First-principles data

MS-PBEl predicts that ZrNiGe (space group Pnma) has a density of states within about 0.4 eV of the Fermi level of 0.455 states/eV per atom.

PBEsol predicts that Sc substituting for Hf in Hf4Co7Ge6 (space group Im-3m) (1 in 8) has a substitution energy of -0.37 eV.

r2SCAN+SOC predicts that Ti substituting for Sc (site 1 of 2) in Sc3SiS2 (space group C2/m) (1 in 15) has a substitution energy of 1.44 eV.

r2SCAN+D3(BJ) gives a P-for-O substitution (P_{O}) (next to 1 Ga and 2 Sc) in GaScO3 (space group C2/c) (1 in 24) (remark: doubtful) a computed widest gap near the Fermi level of 1.292 eV.